DFT results

compound, symmetry, case, method, remark, result
"the aqueous cleavage of the Zn-O bond of Zn(OH)(H2O)2-OIn(OH)2(H2O) (a cluster model of an oxide of In, Ga, Zn or Sn, such as IGZO or ITO) by H3PO4", -, "3 further explicit waters, etchant at 1 mol/L, a path on which the metal first binds the new group", LC-ωPBE-D3(BJ)/SMD//B3LYP-D4, "this method missed its lab check; includes the metal's uptake of water; the metal may hold too few waters; forms with a further bridge, which can be much lower, were left out", "Gibbs free energy of the reactant complex relative to the separated reactants at 25 °C -50.0 kJ/mol; ΔG‡(TS1) vs. separated reactants (Zn–O formation, 25 °C) -37.6 kJ/mol; relative free energy of the pre-cleavage intermediate carrying a new non-aqua ligand on the metal (25 °C, sum of isolated reactants set to zero) -74.9 kJ/mol; Gibbs free energy of TS2 (Zn–O bond cleavage) relative to the separated reactants at 25 °C -47.2 kJ/mol; ΔGPC relative to isolated reactants (T = 25 °C) -59.2 kJ/mol"
gas-phase dissociation Ir(EtCp)(CO) → Ir(CO) + EtCp, -, -, r2SCAN-D4//ωB97X-D3(BJ), not checked against measurements; a ground state's spin is unsure, D_0 3.24 eV
single Ru adatom on W(110) with Mg in a quarter of its top layer, -, -, transition-state theory on PBEsol with r2SCAN+rVV10's prefactor, "not checked against measurements; the added element's arrangement is assumed; the prefactor is assumed, and may be tenfold off", exchange rate per path with a surface atom at 25 °C 6.9e-22 s⁻¹; exchange rate per path with a surface atom at 100 °C 4.2e-15 s⁻¹; exchange rate per path with a surface atom at 250 °C 2.2e-07 s⁻¹; exchange rate per path with a surface atom at 400 °C 0.0043 s⁻¹
N dopant on the O site at the 180° (010) domain wall in orthorhombic Pca2_1 Hf0.5Zr0.5O2, -, "with the tetragonal pattern reversed and the polar layers in register, which is locally Pbca, cations ordered in planes that alternate along c, charge -1, defect at (0.25, 0.25, 0.25) of the non-polar parent's cell, 4-fold O site, one defect per 53 Å² of wall", LDA on r2SCAN+rVV10 geometries, "not checked against measurements; uncorrected for its images' field, which can attract the wall", defect-to-DW binding energy (positive means attraction) 0.009 eV; magnitude of the energy change of the defect from one domain to the other 0.006 eV
Cl_O in amorphous In-Ga-Zn-O (In:Ga:Zn = 4:1:1), -, "n-type limit (EF at the CBM), chemical potentials set by ½Cl2 and ½O2, original first shell of the O site: Ga at 2.07 Å, In at 2.18, 2.19 and 2.20 Å", HSE06 (relaxed in HSE06), a learned potential made the glass; not checked against measurements; one site in one model, defect formation energy E^f[X^q] for q = +1 2.29 eV
cleavage of the WCl(NH2)–Cl bond in gas-phase WCl2(NH2), -, -, PBE0-D3(BJ)//ωB97X-D3(BJ), not checked against measurements; a ground state's spin is unsure, D_0 4.61 eV
Co segregant at the O-terminated Mo(110)/SiO2(0001) coincidence interface (SiO2 as α-quartz), -, "substituting on the most compressed Mo site, one solute atom per 1.19 nm², matched at 17:6 surface cells, rotated by 4.7°, SiO2 strained by -0.9% and -4.3%", r2SCAN meta-GGA, "not checked against measurements; an idealized interface, with no sites tried inside the SiO2; the partner has distorted", E_seg relative to a substitutional site in bulk Mo (negative if bound) -0.37 eV
hydrogen-terminated Si(111) surface, -, "reaction SiH2(g) + H* → SiH3* (insertion in a surface bond) at a surface Si atom, periodic surface cell, 1.15 nm²", ωB97M-V//r2SCAN+rVV10 with a CCSD(T) cluster correction, not checked against measurements; a structure isn't fully relaxed, reaction energy relative to the separated reactants -2.77 eV
reaction Ru(tmm)(CO)3(g) + 3 O2(g) → Ru(s) + 2 CO2(g) + 5 CO(g) + 3 H2(g), -, tmm: trimethylenemethane, ωB97M-V with measured sublimation enthalpies, this method missed its lab check, ΔH(298 K) of reaction -9.99 eV
Al, Fm-3m, "Pt on Al's site at the intrinsic stacking fault on (111), relative to its site in the bulk", PBEsol on rescaled r2SCAN geometries (VASP), not checked against measurements, "E_seg (hexagonal stacking, 1.2 Å from the fault midplane) 0.060 eV; site energy ΔE in a cubic (ABC) stacking environment, 3.5 Å from the central plane of the planar defect 0.097 eV; site energy ΔE in a cubic (ABC) stacking environment, 5.8 Å from the central plane of the planar defect -0.063 eV"
an isolated pair of neutral O and Rh atoms, -, "lowest electronic state found, relative to the separate atoms", scalar-relativistic LDA, not checked against measurements, pair potential V(r) at r = 0.15 Å 11739.5 eV; pair potential V(r) at r = 0.2 Å 6851.8 eV; pair potential V(r) at r = 0.25 Å 4266.5 eV; pair potential V(r) at r = 0.3 Å 2775.5 eV; pair potential V(r) at r = 0.35 Å 1885.7 eV; pair potential V(r) at r = 0.4 Å 1333.4 eV
AbA BcB CaC BcB stacked WS2 multilayer (layer number N = 4), -, "bottom-up stacking notation, uppercase anions", optB86b-vdW, not checked against measurements, valence-band maximum (VBM) vs. vacuum above the slab -5.325 eV; conduction-band minimum (CBM) measured from the upper-surface vacuum level -4.177 eV
the aqueous cleavage of the Ge-H bond of GeH2(GeH3)-H (a cluster model of germanium) by water, -, "3 further explicit waters, in pure water, direct path with no adduct", ωB97M-V/C-PCM//B3LYP-D4, this method missed its lab check; ωB97M-V's barriers for Ge and SiGe are far above those from measured etch rates, "overall free-energy barrier ΔG‡ (25 °C, largest climb from the reactants or any earlier minimum) 200.4 kJ/mol; lg(k/s⁻¹) per bond from Eyring theory in pure H2O at 25 °C -22.3"
Al4Ba7Ge9, Fmm2, "crystal structure from r2SCAN, cell edges c, a, b in order of increasing length", LAK, -, ballistic conductance per unit area across the (111) plane 0.137 ×10¹⁵ S/m²
sphalerite-structure AlN:Er (41.7 at.% of cations), -, "relaxed lattice parameters and positions (zero stress), one Al28Er20N48 SQS, no configurational averaging", HSE06 on r2SCAN+rVV10 geometries, not checked against measurements; 4f levels left out, "VBM position with the wurtzite VBM as zero, anion-aligned 0.02 eV; LUMO level relative to the wurtzite phase's LUMO, aligned at the anions -0.28 eV"
gas-phase dissociative ionization e⁻ + GaH2(NMe3) → GaH2 + NMe3⁺ + 2 e⁻, -, -, CCSD(T)//ωB97X-D3(BJ), not checked against measurements, "Eth (thermochemical, 0 K) 8.83 eV"
HCOOH(ads) on clean Rh(111), -, "adsorbed without dissociation, 1.01/nm²", r2SCAN+rVV10, "at best metastable, as a reacted form is lower in r2SCAN+rVV10", "q_ads (Bader, net) -0.02 e; adsorption-induced work function change -0.68 eV"
FeSi-type RuSi, P213, H on Si's site, r2SCAN with HSE06 band edges, a further charge may be stable; this method missed its lab check, "maximum stable charge state, q_max -1 e"
"plasma-free ALD of Ir metal on Ir(111) by successive pulses of IrCl3, CH3CH2I and H2", -, "doses: 10 Pa for 2 s then 100 Pa for 10 s then 100 Pa for 10 s, with 5 s purges", a mean-field microkinetic model on RPBE//rev-vdW-DF2 (worse than guessing on published processes), this model missed its lab check, "lower bound of the atomic layer deposition temperature window, scanned over 50–400 °C 200 °C; highest temperature of the ALD window, scanned from 50 to 400 °C 200 °C"
gas-phase dissociation SnCl3(OEt) → SnCl3 + OEt, -, -, PBE0-D3(BJ)//ωB97X-D3(BJ), not checked against measurements; a structure keeps a stray imaginary mode, D_0 2.84 eV
"bare Ge(100), with buckled dimers (p(2×2))", -, "etch step SF4(g) → F (on 1 Ge) + SF3 (on 1 Ge) (SF4 breaking its S-F bond), 1.28 nm² cell", r2SCAN+rVV10, not checked against measurements; no saddle was found; the barrier from the intact adsorbed state is unknown, forward barrier from the starting geometry of the path 0.00 eV
fluorosilicate glass (SiOF) with 7% F (modelled as Si36F8O68), -, "one He atom, at one cell's bottleneck, in a ring of 11 Si and 11 O atoms, centred 2.21 Å from the nearest atom of the undisturbed glass, closest contact He to O 2.42 Å", rev-vdW-DF2 on r2SCAN+rVV10 geometries, not checked against measurements; the glass is a bond-switching model, "bottleneck energy of the easiest permeation path through the glass, relative to the permeant in vacuum 0.16 eV; diffusion energy barrier ΔE_diff (top of the easiest pathway through the glass, with the lowest-energy site as zero) 0.22 eV"
polar Pca2₁ phase of Hf0.5Zr0.5O2 with 6.25 cat.% Gd and 6.25 cat.% Ta, -, "relaxed lattice parameters and positions (zero stress), one Hf14Zr14Gd2Ta2O64 SQS, no configurational averaging", r2SCAN+rVV10, -, effective number of nearest neighbors of Gd 6.8; mean Gd bond length 2.288 Å; effective number of nearest neighbors of Hf 6.7; mean Hf bond length 2.133 Å; effective number of nearest neighbors of Zr 6.7; mean Zr bond length 2.146 Å
splitting of SiICH3* into CH3* and SiI* on the C54-TiSi2(111) surface with silicon as the outermost layer, -, -, rev-vdW-DF2, this method missed its lab check, activation energy from the adsorbed reactant 1.31 eV
amorphous Ga-Zn oxide (Ga:Zn = 1:5), -, "O atom (bonded to 1 Ga and 2 Zn; 3.91 Å from the defect) at interstitial H (charge -1; as a hydroxyl; nearest metals Zn at 2.3 Å, Zn at 2.4 Å, Ga at 2.5 Å, Zn at 2.5 Å and Zn at 2.6 Å)", HSE06 on r2SCAN geometries, "such values missed their lab check; a learned potential made the glass; it may ionize in a larger cell; metals trap two of the electrons, and in HSE06 such forms are almost never as stable as charge +1; includes a lasting rearrangement of the glass", electric quadrupole coupling constant C_Q of the O-17 nucleus 5.24 MHz
"In-Ga-Zn oxide (amorphous, 3:2:1 metal atomic ratio)", -, "In atom (neighbours O at 2.13, 2.15, 2.16, 2.17, 2.18 and 2.42 Å; nearest metal Ga at 2.86 Å; 5.12 Å from the defect) at an O vacancy holding one H (charge 0; as H on metal; the missing O was bonded to 1 Ga and 3 Zn; nearest metals Zn at 1.7 Å, Ga at 1.8 Å, Zn at 2.0 Å, In at 3.2 Å and Ga at 3.5 Å)", HSE06 on r2SCAN geometries, a learned potential made the glass; this form is never the stable one in HSE06, s-channel spin population in the atom's projector augmented-wave sphere 0.002 electrons; atomic p spin population (PAW sphere) 0.002 electrons; d-projected spin population within the atomic PAW sphere 0.002 electrons
α-cristobalite SiO2(101) with 4.9 single silanols per nm², -, "band of the O-H stretch of OH bonded to Si (2 modes per cell) at the reacting site before the step O-H* + SiH2I2 → O-SiH2I* + HI, 1.6 nm² cell", r2SCAN+rVV10, not checked against measurements, IR band intensity per simulation cell (electric field along the surface normal) 8.9 km/mol
amorphous indium-zinc oxide (1:5 In:Zn), -, "O atom (neighbours Zn at 1.93 Å (which has 4 O), Zn at 1.93 Å (4 O), In at 2.01 Å (4 O); 2.78 Å from the defect) at an O vacancy holding one H (charge +1; as H on metal; the missing O was bonded to 3 In; nearest metals In at 2.1 Å, In at 2.2 Å, In at 2.9 Å, In at 3.5 Å and Zn at 3.6 Å)", LAK on r2SCAN geometries, such values missed their lab check; a learned potential made the glass, electric quadrupole coupling constant C_Q of the O-17 nucleus 4.58 MHz; electric-field-gradient (EFG) asymmetry η 0.33
F2 at the β-Si3N4(0001) surface with F and NH densities of 6.0 and 6.0 per nm², -, "adsorbed without dissociation, 0.67/nm²", r2SCAN+rVV10, "at best metastable, as a reacted form is lower in r2SCAN+rVV10", shortest non-bonded adsorbate F to surface F distance 2.55 Å; largest change in F-F bond length on adsorption 0.005 Å
F in place of one Al atom 2.1 Å below the Al/Ni-terminated NiAl(110) surface, -, F relaxes off the site, rev-vdW-DF2, "this method missed its lab check on pure metals; metastable, as a structure with a displaced host atom lies over 1 eV lower", "energy to replace one aluminum atom with fluorine, referred to gaseous HF less half a molecule of H2 and to solid aluminum 3.62 eV; segregation energy relative to the equivalent site 4.2 Å below the surface (negative if this site is favored) 0.19 eV"
m-hafnia, -, "Mg incorporated on the Hf sublattice (Mg_Hf), q = -2", r2SCAN meta-GGA, such values missed their lab check, "O 1s initial-state CLS (binding-energy scale, perfect-crystal reference) of one atom at a distance of 2.5 Å from the defect centre -0.93 eV; O 1s initial-state CLS (binding-energy scale, perfect-crystal reference) of one atom at a distance of 3.6 Å from the defect centre -0.40 eV"
freestanding MoSi2N4 monolayer with one Mo vacancy, -, -, HSE06 hybrid DFT, such values missed their lab check, (0/-) level relative to the valence band maximum 1.19 eV; (0/-) level's depth below the conduction band minimum 1.09 eV; ε(0/-1) − E_vac -4.61 eV; (-/2-) level relative to the valence band maximum 2.09 eV; (-/2-) level's depth below the conduction band minimum 0.19 eV; ε(-1/-2) − E_vac -3.71 eV